compound & system & functional & result \\
\hline
the product complex of the gas-phase protolysis Sc(acac)3 + HCl → Sc(acac)2Cl + Hacac & singlet; Hacac: acetylacetone (enol), acac: acetylacetonate & ωB97X-D3(BJ) & H–O distance (bond formed in the reaction) 0.99 Å; Mayer bond index of the H-O bond that the reaction creates 0.89 \\
the transition state of the gas-phase protolysis Si(OCH3)4 + HCOOH → Si(OCH3)3(OCHO) + CH3OH & singlet path & ωB97X-D3(BJ) & r_H–O (forming bond) 1.03 Å; Mayer bond index for the forming H-O bond 0.76 \\
product-side complex in the gas-phase protolytic ligand exchange TaH3(CH3O)2 + H2 → TaH4(CH3O) + CH3OH & singlet & ωB97X-D3(BJ) & H–O distance (bond formed in the reaction) 0.97 Å; Mayer bond index of the H-O bond that the reaction creates 0.94 \\
saddle point for the gas-phase SiH2(OCH3)2 + H2 → SiH3OCH3 + CH3OH protonolysis reaction & singlet path & ωB97X-D3(BJ) & r_H–O (forming bond) 1.10 Å; Mayer bond index for the forming H-O bond 0.56 \\
saddle point for the gas-phase Hf(CH3O)3I + HI → Hf(CH3O)2I2 + CH3OH protonolysis reaction & singlet path & ωB97X-D3(BJ) & r_H–O (forming bond) 1.59 Å; Mayer bond index for the forming H-O bond 0.12 \\
reactant complex of the gas-phase protolysis Co(acac)2 + CH3OH → Co(CH3O)(acac) + Hacac & quartet; Hacac: acetylacetone (enol), acac: acetylacetonate & ωB97X-D3(BJ) & H–O distance (bond formed in the reaction) 1.97 Å; Mayer bond index of the H-O bond that the reaction creates 0.04 \\